Computed values

Ba2PCl in R-3m; DFT (LDA) (remark: doubtful); hole mass (harmonic mean over directions) 1.056 m_e
Mo2WSi6 in C222; DFT-PBEsol; shear modulus (Hill average) 159.5 GPa; Young's modulus (Hill average) 387.2 GPa; Poisson's ratio (Hill average) 0.214; longitudinal speed of sound in a polycrystal 7.607 km/s; transverse speed of sound in a polycrystal 4.587 km/s; elastic Debye temperature 638.1 K
Cs3Au2I in Immm, -2% uniaxial strain along [001]; DFT-PBEsol (remark: without LO-TO splitting); top optical phonon 85 cm-1
Y6C2NO3 in C2/m; DFT-r2SCAN; mean distance from N to its 6 nearest neighbours 2.432 Å; mean distance from C to its 6 nearest neighbours 2.435 Å
In2CdPd9 in P-3m1; optPBE-vdW; density of states within about 0.4 eV of the Fermi level 0.871 states/eV per atom; energy of mixing from Pd3In and Pd3Cd in the Pm-3m structure 0.292 meV/atom
ZrTiSe2Te2 in P3m1, +1% uniaxial strain along [11-20]; HSE06+D3(BJ); calculated band gap 0.00 eV
K2RbOCl in P4/mbm; DFT (LDA) (remark: doubtful: it includes the strain energy of another functional's geometry); energy of formation -1.59 eV/atom
Zr3SSe5 in P3m1, under an applied pressure of 2 GPa; rVV10; volume 24.3 Å³/atom
Ti2NbC2N in Amm2; PET-OMat-S (machine-learned potential); shear modulus (Hill average) 80.54 GPa; Young's modulus (Hill average) 216.7 GPa; Poisson's ratio (Hill average) 0.345; longitudinal speed of sound in a polycrystal 7.662 km/s; transverse speed of sound in a polycrystal 3.725 km/s; elastic Debye temperature 563.6 K
PbPd5 in C2/m; DFT-PBEsol; elastic Debye temperature 248.3 K
AlGaB2N4 in R3m; LAK; mean electron mass 0.43 m_e
Sc2PBi in P63/mmc, at 0.5 GPa; HISS; calculated band gap 0.00 eV
SnCdCu2Se3S in Cm; DFT-PBEsol; volume 23.1 Å³/atom
CdN6 in C2, uniaxial strain ∥ [100]: -2.4%; DFT-HSE06; calculated band gap 3.45 eV
indium trihydride (InH3) in Immm; LAK; density of states within about 0.2 eV of the Fermi level 0.087 states/eV per atom
plutonium trichloride (PuCl3) in P6_3/m, (0001) plane strained biaxially by +3%; DFT-PBEsol; net moment 1.25 μB/atom